DFT results

We ran PBE on PbCdF4 (P4/mmm) (+1.5% uniaxial strain along [110]) and found that its directionally averaged hole effective mass (harmonic mean) is 2.401 mₑ, its strain energy per atom is 0.858 meV per atom and its uniaxial stress σ (positive in tension) is 1.395 GPa. When trigonal CoMgO2 (P3m1) is calculated with rigid-ion Morse (force field) (remark: not the ground state), the lowest zone-center optical phonon frequency (negative if imaginary) is 136.1 cm⁻¹. When monoclinic HfGe4SiN8 (C2/m) (-0.75% uniaxial strain along [001]) is calculated with PBEsol, the electron band mass is 0.23 mₑ. We ran PBE on monoclinic ordered Ge1.5Si1.5N4 (C2) (+2.4% uniaxial strain along [100]) and found that its distance from Ge to its farthest first-shell neighbor is 1.886 Å and its mean strain normal to the load axis is -0.567 %.